Calculated properties

Task: estimate the rev-vdW-DF2 result for CH3CH(CH3)NCHCNCH(CH3)CH3* on Co/Si-terminated CoSi(100).
Answer: total net Bader charge summed over the adsorbate atoms -1.38 e, ΔΦ_ads at an area of 1.56 nm² per adsorbate -0.93 eV and highest harmonic vibrational frequency of the adsorbate 3073 cm⁻¹

Q: What does DFT (r2SCAN) give for an O atom (bonded to 3 In; 2.53 Å from the defect) at interstitial H (charge -1; as H on metal; nearest metals In at 1.9 Å, In at 2.2 Å, In at 2.5 Å, In at 2.6 Å and Zn at 3.2 Å) in amorphous 4:1:1 indium-gallium-zinc oxide (remark: not checked against measurements; a learned potential made the glass; usually not the lowest form at this charge; includes a lasting rearrangement of the glass; without the cell's charged background, about 0.2 eV higher per unit of positive charge; with the core hole its sign may differ)?
A: The O 1s BE shift (initial state only) vs. mean O BE of the defect-free film is -0.28 eV and the initial-state O 1s core-level binding energy shift relative to the same atom in the defect-free structure is -0.02 eV.

Q: What does r2SCAN + a Boltzmann size-effect model give for half-Heusler SnCuMg ((001) top surface, current in that plane and perpendicular to [110], single crystal with fully diffuse surfaces) (remark: not checked against measurements; its bulk resistivity comes from a calculation that missed its lab check)?
A: The thin-film resistivity at 295 K and 5 nm thickness is 15.5 μΩ·cm, the thin-film resistivity at 295 K and 10 nm thickness is 11.2 μΩ·cm and the thin-film resistivity at 295 K and 20 nm thickness is 8.57 μΩ·cm.

Task: estimate the RPBE result for Sn segregant at the Σ3 (112)[1-10] STGB in bcc Mo (one solute atom per 0.73 nm²) (remark: only its sign in r2SCAN was checked against measurements).
Answer: solute-induced change in the work of separation per solute atom in the Rice-Wang model, lowest-energy site on either fracture surface (negative = embrittling) -2.25 eV

Task: estimate the r2SCAN-D4//ωB97X-D3(BJ) result for the process TaCl3I(g) + e⁻ → TaCl2I(g) + Cl⁺(g) + 2e⁻ (remark: not checked against measurements; a ground state's spin is unsure).
Answer: thermochemical threshold at 0 K 17.56 eV

Q: What does ωB97X-D3(BJ) give for gaseous SiFCl2 (name: dichlorofluorosilyl radical)?
A: The Si–F interatomic distance is 1.594 angstrom, the centre-to-ligand Si–Cl distance is 2.037 angstrom, the θ(Cl–Si–Cl) is 110 degrees and the bond angle ∠(Cl–Si–F) is 108 degrees.

Task: estimate the r2SCAN+rVV10 result for AlCl3 on the Ru(0001) surface covered by one monolayer of H occupying fcc threefold hollows (coverage 0.99 per nm², intact).
Answer: q_ads (Bader, net) -0.01 e and adsorbate-induced work-function shift, Δφ 1.21 eV

Task: estimate the rev-vdW-DF2 result for SiH3OC(CF3)(CHC(CF3)(O)) on the (111) surface of copper.
Answer: shortest O–Cu bond length between adsorbate and surface 2.10 angstrom, shortest C–Cu bond length between adsorbate and surface 2.05 angstrom, longest oxygen-carbon bond length in the adsorbate 1.43 angstrom, longest intra-adsorbate C-C bond length 1.53 angstrom, d(O–Si) in the adsorbate 1.70 angstrom and longest silicon-hydrogen bond length in the adsorbate 1.50 angstrom

Task: estimate the r2SCAN + Boltzmann transport with a constant mean free path result for LuCoC2 in Amm2 (r2SCAN structure, axes a < b < c) (remark: this method missed its lab check; a component's sign depends on the scattering that is assumed; the bands' parts of the mean Hall coefficient nearly cancel, so unequal scattering could change even its sign; so anisotropic that a polycrystal's value can lie far from the mean).
Answer: ordinary Hall effect (OHE) coefficient in a weak a-axis magnetic field at 295 K (negative for electrons) 7.85 ×10⁻¹⁰ m³/C, normal Hall coefficient at 295 K (low field along b, negative for n-type conduction) 1.48 ×10⁻¹⁰ m³/C, ordinary Hall resistivity per unit field ρ_H/B at 295 K for weak B along c (negative for electron-like conduction) -6.35 ×10⁻¹⁰ m³/C and orientationally averaged weak-field ordinary Hall coefficient at 295 K 0.992 ×10⁻¹⁰ m³/C

Q: What does ωB97M(2) with measured sublimation enthalpies and rev-vdW-DF2's formation energy of the solid give for the reaction 6 Al(C2H5)3(g) + 1/2 [ScCl3]2(g) → Al3Sc(s) + 3 Al(C2H5)2Cl(g) + 12 C2H4(g) + 6 H2(g) (remark: the same calculation in ωB97M-V missed its lab check)?
A: The enthalpy of reaction at 298 K is 9.62 eV.

Q: What does r2SCAN on HSE06 geometries give for Mg on Zn's site next to a vacancy of Zn in InGaZnO4 in P2/m (Ga and Zn ordered in rows, charge -1, spin 1/2, about C1 symmetry, nucleus: O with 2 Ga at 1.87 to 2.15 Å and 2 Zn at 2.00 to 2.03 Å, 2.53 Å from the atom with the most spin) (remark: this charge is never the stable one)?
A: The ¹⁷O quadrupole coupling constant is -2.69 MHz and the spin density integrated over the atom's Voronoi cell is 0.083 electrons.

Q: What does r2SCAN+rVV10 give for lutetium-doped wurtzite AlN (8.33% of cation sites) ((0001) film at +2% biaxial strain, one quasi-random Al44Lu4N48 cell) (remark: not checked against measurements)?
A: The lattice constant a is 3.220 angstrom and the lattice parameter c is 4.935 angstrom.

Task: estimate the r2SCAN+rVV10 result for GaEt3 adsorbed on dried amorphous SiO2, with strained, exposed Si and 1.4 free OH per nm² (coverage 0.69 per nm², intact) (remark: one small patch, and a learned potential made the glass; the surface is metastable, as it has a lower form; at best metastable, as a reacted form is lower in r2SCAN+rVV10).
Answer: substrate deformation energy E_def,sub 0.04 eV, distortion energy of the adsorbate, E_dist,ads 0.17 eV, interaction term of the adsorption energy, with adsorbate and surface in their deformed geometries -1.12 eV and non-local van der Waals contribution to the adsorption energy -0.50 eV

Q: What does ωB97X-D3(BJ) give for gaseous TaCl4I⁺ (doublet, cation of: tetrachloroiodotantalum)?
A: The zero-point energy correction is 0.169 eV, the minimum harmonic frequency ω_min is 15 cm⁻¹ and the highest normal-mode frequency (harmonic) is 469 cm⁻¹.

Q: What does HSE06 on r2SCAN geometries give for an O atom (bonded to 1 Ga and 2 Zn; 2.65 Å from the defect) at interstitial H (charge -1; as H on metal; nearest metals Zn at 1.7 Å, Zn at 1.7 Å, Zn at 2.6 Å, Ga at 2.6 Å and Zn at 3.4 Å) in a-GaZnO (Ga:Zn = 1:2) (remark: such values missed their lab check; a learned potential made the glass; usually not the lowest form at this charge)?
A: The C_Q (e²qQ/h) of ¹⁷O is 5.32 MHz.

Task: estimate the r2SCAN+rVV10 result for the AbbA BccB CaaC polytype of 3-layer InSe (sites lettered from the bottom, anions in capitals) (remark: not checked against measurements).
Answer: calculated band gap 1.30 eV

Q: What does r2SCAN+rVV10 give for the Wulff shape of polar orthorhombic (Pca21) ZrO2 (polar axis c, bare, built from the faces (001), (010), (011), (100), (101), (110), (111)) (remark: not checked against measurements)?
A: The area share of the (101) faces is 0.0 %.

Task: estimate the rev-vdW-DF2 result for CH2NHCHC adsorbed on Ni(111) (remark: this method missed its lab check).
Answer: reaction energy to form it from the gases CH4, NH3 and H2 3.57 eV

Q: What does HSE06 on r2SCAN geometries give for an In atom (neighbours O at 2.00, 2.11, 2.20 and 2.23 Å; H at 1.84 Å; nearest metal Zn at 3.17 Å; 1.84 Å from the defect) at an O vacancy holding two H (charge +2; as one H on metal and a hydroxyl; the missing O was bonded to 4 In; nearest metals In at 1.9 Å, In at 2.2 Å, In at 2.3 Å, In at 2.3 Å and Zn at 3.5 Å) in a-InZnO (In:Zn = 1:1) (remark: such values missed their lab check, which had only other elements; a learned potential made the glass)?
A: The ¹¹⁵In quadrupole coupling C_Q (eQV_zz/h) is -204 MHz and the asymmetry η_Q of the quadrupole coupling tensor is 0.32.

Q: What does DFT (r2SCAN) give for Ag diffusion by exchange with a vacancy in cubic TiN in Fm-3m (on Ti's site, paired with a vacancy of Ti)?
A: The Bader charge on Ag in the most stable configuration is 0.57 e, the m_Ag, lowest-energy state is 0.0 μ_B, the defect relaxation volume in the ground state is 3.7 Å3 and the minimum Ag-N distance in the ground state is 2.12 angstrom.

Task: estimate the HSE06-D3(BJ)//r2SCAN+rVV10 result for the etch step (*Si)2(*SiH)Si(OCH3) + HF(g) → (*Si)2SiF(OCH3) + *SiH2 (HF breaking the Si-Si dimer bond) on (2×1) Si(100) with one hydrogen atom chemisorbed on each atom of the surface dimers (1.18 nm² cell) (remark: its k-points omit Γ, so the gap may be too wide).
Answer: calculated gap between the highest occupied and lowest unoccupied levels of the thin slab before reaction, including surface states 2.08 eV, highest occupied level of the slab relative to the vacuum level before reaction -5.47 eV, energy of the lowest unoccupied state of the initial slab, referenced to vacuum -3.39 eV, calculated band gap of the thin slab at the transition state, including surface states 2.15 eV and calculated band gap of the thin slab with adsorbed products, including surface states 2.15 eV

Task: estimate the rev-vdW-DF2 result for solid B3N3H6 (SMILES B1NBNBN1) (molecular crystal, space group P43212, 4 formula units per primitive cell) (remark: this method missed its lab check on differences between like compounds; this functional's sublimation energies depend on the pseudopotentials).
Answer: sublimation energy excluding zero-point and thermal contributions 54.3 kJ mol⁻¹, ΔH_subl at T = 298 K 49.7 kJ mol⁻¹, rigid-molecule static sublimation energy (in-crystal molecular geometry) 54.7 kJ mol⁻¹ and negative of the monomer deformation energy in the crystal (−E_def) -0.4 kJ mol⁻¹

Task: estimate the PW6B95-D3(BJ)//ωB97X-D3(BJ) result for the reactant complex of the gas-phase insertion IrH(CO)4 + SiH2 → Ir(SiH3)(CO)4 (singlet) (remark: not checked against measurements).
Answer: enthalpy change from the free reactants at 298 K -65.8 kJ mol⁻¹

Q: What does ωB97M(2)//PBE0-D3(BJ) give for the gas-phase reaction Al(NMe2)3 + NH3 → Al(NH2)(NMe2)2 + HNMe2 (remark: not checked against measurements)?
A: The ΔH_rxn at 298 K is -1.7 kJ mol⁻¹.